DFT results

When the (110) surface of Sc4Te4Se in C2/m (15.1-Å-thick slab) is calculated with HSE, the calculated E_gap is 0.0 eV. We ran HSE on Mn incorporated on the Cu sublattice in AgCuAl6 in Fm-3m (sublattice concentration 1/4) (remark: doubtful) and found that its DOS spin polarization near EF is -0.29 %. We ran mBEEF on the (11-20) surface of Li4SrAs2 in R-3m (10.9-Å-thick slab) and found that its electron affinity χ is 2.6 eV. When Au substituting for Cu in Pt2CuAl in P4/mmm (1 in 8) is calculated with r²SCAN, the cell length a is 3.973 angstrom, the lattice constant c is 3.539 angstrom, the doped-site bond distance d_avg, averaged over the 12 nearest neighbours is 2.765 angstrom and the volumetric strain based on volume per atom is 1.554 %. When cubic perovskite strontium ferrate(IV) in Pm-3m is calculated with PBEsol+DMFT, the largest lasting magnetic moment of any d shell in the paramagnetic regime is 3.699 Bohr magnetons and the largest instantaneous d-electron local moment is 3.866 Bohr magnetons. We ran r²SCAN on a neutral Nb-site vacancy (site 5 of 6) in Nb10Ga3Sn3 in P1 (supercell of 32 atoms) and found that its mean outward relaxation of the nearest neighbours around the defect is -0.128 angstrom and its largest atomic shift in the host crystal is 0.160 angstrom. When As incorporated on the Se sublattice (next to 1 Cu, 2 Mn and 1 Rh) in CuMnRhSe4 in Imma (sublattice concentration 1/16) is calculated with HSE (remark: not the ground state), the DOS near EF (about ±0.4 eV) is 0.258 states/eV per atom, the DOS spin polarization near EF is 54.17 %, the net spin magnetization integrated over the cell is 11.31 Bohr magnetons and the maximum local spin moment is 3.887 Bohr magnetons. We ran r²SCAN on the (11-20) surface of ordered Cd0.6Hg0.4S0.2Te0.8 in R3m (4.5-Å-thick slab) and found that its ionization energy is 5.5 eV. We ran rVV10 on an ultrathin sheet of Hf2TiS5Se in Cm (2 layers thick) and found that its calculated lowest direct bandgap is 0.483 eV. When the (11-20) surface of Fe3CoNi in R3m (7.4-Å-thick slab) is calculated with GGA-PBEsol (remark: not the ground state), the DOS near EF (about ±0.2 eV) is 1.055 states/eV per atom, the DOS spin polarization near EF is -60.89 % and the maximum local spin moment is 2.932 Bohr magnetons. We ran PET-OMat-S (machine-learned potential) on S incorporated on the As sublattice (site 4 of 4) in Ga5Al2As4Sb3 in Cm (sublattice concentration 1/12) and found that its ΔE_sub is 0.0 eV. When a neutral Pt vacancy (next to 8 Pt and 4 Sb) in CrPt6Sb in P4/mmm (32-atom cell) is calculated with HSE, the DOS near EF (about ±0.4 eV) is 0.438 states/eV per atom, the DOS spin polarization near EF is 4.51 %, the net spin magnetization integrated over the cell is 18.07 Bohr magnetons and the maximum local spin moment is 3.487 Bohr magnetons. We ran SevenNet-l3i5 (machine-learned potential) on the (11-20) surface of TiPdGe in P-6m2 (6.4-Å-thick slab) and found that its surface formation energy is 1.3 J/m2. When Mg incorporated on the Zn sublattice in perovskite zinc metagermanate in Pnma (sublattice concentration 1/8) is calculated with HSE, the calculated max. energy gap near EF is 4.143 eV and the calculated E_gap (HOMO-LUMO) is 4.143 eV. We ran r²SCAN+D3(BJ) on an ultrathin sheet of MoReS3Te in Pm (2 layers thick) (remark: doubtful: the cells may differ in a second way, such as a distortion that only some of them made, so their differences needn't come from the stated change) and found that its DOS near EF (about ±0.2 eV) is 0.552 states/eV per atom. We ran PBEsol+DMFT on NbWCrN3 in Cm and found that its largest lasting magnetic moment of any d shell in the paramagnetic regime is 3.342 Bohr magnetons and its largest instantaneous d-electron local moment is 3.542 Bohr magnetons. When ordered Al0.5In0.5B2NSb2 in Cm is calculated with TPSS (remark: doubtful: the average over energy may be far from the value at the Fermi level itself, and can even change the other way), the DOS near EF (about ±0.4 eV) is 0.115 states/eV per atom. We ran r²SCAN on the (010) surface of MgHg2S3 in Imm2 (6.1-Å-thick slab) and found that its electron affinity χ is 4.3 eV. We ran GGA-PBEsol on In incorporated on the Mn sublattice in TlCuMnSe2 in I-4m2 (sublattice concentration 1/5) (remark: not the ground state) and found that its net spin magnetization integrated over the cell is 19 Bohr magnetons and its maximum local spin moment is 3.958 Bohr magnetons. We ran r²SCAN0 on Hf incorporated on the Sn sublattice in stannite Cu2HgSnSe4 in I-42m (sublattice concentration 1/4) and found that its calculated max. energy gap near EF is 1.419 eV and its calculated E_gap (HOMO-LUMO) is 1.419 eV. Measurements on undoped Cu2HgSnSe4 (tetragonal, I-42m) find a band gap of 0.17 eV. We ran r²SCAN on a neutral Ag-on-Pd antisite in Pd2AgZn in P4/mmm (32-site supercell, all Δμ = 0 relative to the elemental phases) and found that its defect formation enthalpy ΔHf is 0.6 eV. We ran PBEsol+DMFT on D022 VPt3 in I4/mmm and found that its largest lasting magnetic moment of any d shell in the paramagnetic regime is 0.645 Bohr magnetons and its largest instantaneous d-electron local moment is 1.971 Bohr magnetons. When a neutral Ag vacancy in a sheet of AgBrCl (36-atom cell) is calculated with r²SCAN, the thickness between the outermost atoms is 3.190 angstrom, the mean outward relaxation of the nearest neighbours around the defect is 0.026 angstrom and the largest atomic shift in the host crystal is 0.210 angstrom. We ran GGA-PBEsol on a (100) thin film of Sc3SiN (film thickness ~9 Å, plane indexed on the ordered lattice, Ga replacing the outermost Sc atoms) and found that its E_vac − EF is 4.0 eV. We ran r²SCAN on Sb incorporated on the Si sublattice in L12 trinickel silicide (sublattice concentration 1/8) and found that its cell length a is 3.494 angstrom, its doped-site bond distance d_avg, averaged over the 12 nearest neighbours is 2.546 angstrom and its volumetric strain based on volume per atom is 2.624 %. When a neutral Sr-on-Sn antisite (site 3 of 3) in SrNb6Sn6 in P6/mmm (26-site supercell, all Δμ = 0 relative to the elemental phases) is calculated with optB88-vdW (remark: doubtful: it includes the strain energy of another functional's geometry), the defect formation enthalpy ΔHf is 0.6 eV. We ran r²SCAN on Be incorporated on the Ag sublattice in L12 Pt3Ag in Pm-3m (sublattice concentration 1/8) and found that its DOS near EF (about ±0.4 eV) is 0.771 states/eV per atom. We ran vdW-DF3-opt1 on LaYAl2 in P4/mmm (remark: doubtful: it includes the strain energy of another functional's geometry) and found that its ΔEf is -0.4 eV per atom. When a (001) thin film of ZrMnGe (≈14-Å-thick layer, indices in the ordered crystal's lattice basis) is calculated with GGA-PBEsol, the magnetic moment per atom is 0.4 μB per atom. When La incorporated on the Ba sublattice (9-fold site) in barium digermanide in Pnma (sublattice concentration 1/16) is calculated with HSE, the calculated max. energy gap near EF is 0.763 eV and the calculated E_gap (HOMO-LUMO) is 0.000 eV. Measurements on undoped BaGe2 (orthorhombic, Pnma) find a band gap of 1.0 eV. When Zr incorporated on the Hf sublattice in HfTaN2 in P-3m1 (sublattice concentration 1/9) is calculated with SOGGA, the ΔE_sub is 0.0 eV. When the (110) surface of La8PtAu2 in C2/m (5.0 Å film) is calculated with GGA-PBEsol, the E_vac − EF is 2.7 eV.